Calculations on a neutral Al vacancy (site 2 of 3) in PtCuAl6 (Pmmm) (32-atom cell, from the pure elements) with r²SCAN yield a defect formation energy of 1.16 eV.